wurtzite Al0.67Sc0.33N alloyed with Y at 8.33% of the cation sites ((0001)-oriented film at +1% biaxial strain, single Al28Sc16Y4N48 special quasirandom structure, lowest unconstrained polarization-switching path found for 48 formula units) was studied in DFT-r2SCAN (remark: not checked against measurements), where its energy barrier to polarisation reversal, ΔEb equals 53.5 meV per formula unit.
polar orthorhombic ZrO2 (space group Pca2₁) (stress-free, single domain, axis 1 the long one and 3 along the polarization as counted from fluorite) was studied in DFT-HSE06 (remark: not checked against measurements), where its elastic constant C11 equals 355 GPa, its elastic constant C22 equals 405 GPa, its elastic constant C33 equals 398 GPa, its elastic constant C23 equals 131 GPa, its elastic constant C13 equals 101 GPa and its elastic constant C12 equals 136 GPa.
AlN(10-10), with one NH2 on each top Al and one H on each top N, after adsorbing 8.6 HF per nm² (surface unit cell of 0.93 nm²) was studied in rev-vdW-DF2//r2SCAN+rVV10 (remark: a rebuilt layer, which a real surface needn't reach), where its shift of the vacuum level from the unmodified surface, relative to the potential deep in the slab equals -0.20 eV.
The (Sn_Hf + F_O) complex in m-HfO2 (charge +1, on the O site with 3 Hf at 2.04 to 2.14 Å, atom: Sn with 6 O at 2.03 to 2.26 Å and 1 F at 2.35 Å, part of the defect) was studied in DFT-r2SCAN, where its ground-state q_Bader(Sn) equals 2.56 e.
Within rev-vdW-DF2//r2SCAN+rVV10, the reaction O-H* + SiMe3(NMe2) → O-SiMe2(NMe2)* + CH4 (first ligand exchange) on amorphous SiO2 with 4.1 OH/nm² (surface cell area 1.45 nm²) (remark: r2SCAN+rVV10 missed its lab check on barriers; a higher saddle may lie on the way; a lower path may exist; one patch of a glass that a learned potential made) is found to have an activation energy from the adsorbed state of 1.68 eV, an apparent barrier referenced to separated reactants of 0.68 eV, a ΔE‡_rev (adsorbed products) of 2.61 eV and an overall kinetic barrier for reaction and desorption (largest cumulative climb between any state and a later one) of 1.68 eV.
the gas-phase reaction [AlMe2(vinyl)]2 → 2 AlMe2(vinyl) was studied in a collision-limit estimate on ωB97M(2)//PBE0-D3(BJ) (remark: not checked against measurements), where its log10 of the upper-bound first-order rate constant (s⁻¹) in the high-pressure limit at 200 °C equals 8.7, its log10 of the upper-bound first-order rate constant (s⁻¹) in the high-pressure limit at 300 °C equals 10.7 and its log10 of the upper-bound first-order rate constant (s⁻¹) in the high-pressure limit at 400 °C equals 12.0.
SrAu2In2 (space group Pnma) (after r2SCAN structural relaxation, unit cell with b < a < c) was studied in r2SCAN + spin-orbit coupling + Boltzmann transport with a constant mean free path (remark: the same calculation in r2SCAN missed its lab check), where its weak-field ordinary Hall coefficient at 295 K with the magnetic field along the a axis equals -0.697 ×10⁻¹⁰ m³/C, its low-field Hall coefficient R0 for H ∥ b at T = 295 K equals 1.04 ×10⁻¹⁰ m³/C, its RH (ordinary, B → 0, B ∥ c, T = 295 K, negative if electron-like) equals 0.767 ×10⁻¹⁰ m³/C and its ordinary Hall effect (OHE) coefficient averaged over orientations at 295 K (weak field, negative for electrons) equals 0.371 ×10⁻¹⁰ m³/C.
Within DFT-r2SCAN, an In atom (bonded to 4 O; to 5 O without the defect; 3.92 Å from the defect) at an O vacancy (charge +2; the missing O was bonded to 2 In, 1 Ga and 1 Zn; nearest metals Zn at 1.8 Å, Ga at 2.5 Å, In at 2.6 Å, In at 2.7 Å and Zn at 3.5 Å) in a-In–Ga–Zn–O with cation ratio In:Ga:Zn = 4:2:3 (remark: such values missed their lab check, which had only other elements; a learned potential made the glass; the structure isn't a minimum in HSE06) is found to have a ¹¹⁵In quadrupole coupling C_Q (eQV_zz/h) of -359 MHz and an asymmetry parameter η of the electric field gradient tensor of 0.31.
Within r2SCAN+rVV10//rev-vdW-DF2, the elementary step Al(CH3)2BrCl* + * → Al(CH3)BrCl* + CH3* on Al-terminated Al3Ti(110) (remark: this method puts whole depositions too far uphill) is found to have a surface reaction energy ΔE, each adsorbate in its own cell of -0.37 eV.
Within RPBE ΔSCF on r2SCAN+rVV10 geometries, a Ti atom (in Cl3Ti; bonded to 3 Cl, and to 2 Si and 2 Ti of the surface) of reacted TiCl4 (split into Cl3Ti (on Si and Ti) and Cl (on Ti)) on clean C54-TiSi2(001) (coverage = 0.64/nm2) (remark: not checked against measurements; the thin slab distorts; the surface is metastable, as it has a lower form; other products may be lower; less sure for a transition metal in a compound) is found to have a XPS chemical shift of Ti 2p3/2 vs. Ti bonded to 4 Cl in TiCl4(g) (adsorbate-free surface work function added) of -6.54 eV.
Within r2SCAN+rVV10//rev-vdW-DF2, NiCp adsorbed on Ni(111) (remark: the same calculation in rev-vdW-DF2 missed its lab check) is found to have an energy of formation from Ni(s), CH4(g) and H2(g) of 5.86 eV.
the reaction Ru(dmbd)(CO)3* + O* → Ru(CO)3* + CH3C(CH2)C(CH2)(CH3)O* on Ru(10-11) (dmbd: 2,3-dimethylbutadiene) was studied in harmonic transition-state theory on RPBE//rev-vdW-DF2 (remark: a much lower path may exist), where its log10(kf/s⁻¹) at 200 °C, per site at unit coverages equals -6.5, its log10(kf/s⁻¹) at 300 °C, per site at unit coverages equals -2.8 and its log10(kf/s⁻¹) at 400 °C, per site at unit coverages equals -0.2.
V2Al5Ge5 (space group Cmcm) (r2SCAN-optimized geometry with lattice parameters a < c < b) was studied in DFT-PBEsol, where its G/A (ballistic) across (001) equals 0.299 ×10¹⁵ S/m², its G/A (ballistic) across (100) equals 0.197 ×10¹⁵ S/m², its G/A (ballistic) across (010) equals 0.263 ×10¹⁵ S/m², its G/A (ballistic) across (110) equals 0.216 ×10¹⁵ S/m², its G/A (ballistic) across (101) equals 0.225 ×10¹⁵ S/m² and its G/A (ballistic) across (011) equals 0.290 ×10¹⁵ S/m².
the hcp Ru(0001) / melt-quenched RuO2 (thickness ≈ 7 Å) / hcp Ru(0001) trilayer (lowest-energy structure of 3 small-cell samples, stack written from bottom to top, close-packed directions parallel) was studied in PBEsol + Landauer transport (remark: the same calculation in r2SCAN missed its lab check on sharp joins of pure metals; a learned potential made the glass; the film has reacted with the leads; its magnetic state is unsure), where its specific resistance equals 2.37 fΩ m², its mean electron reflectance equals 79.9 % and its Landauer conductance per unit area equals 0.3378 ×10¹⁵ S/m².
gaseous Fe(O2CH) (name: (formato)iron) was studied in ωB97M-V//ωB97X-D3(BJ) (remark: not checked against measurements), where its anion vertical detachment energy equals 1.54 eV.
the gas-phase reaction [FeBr2]2 → 2 FeBr2 was studied in r2SCAN-D4//PBE0-D3(BJ) (remark: a ground state's spin is unsure), where its dissociation enthalpy (T = 298 K) equals 160.2 kJ/mol.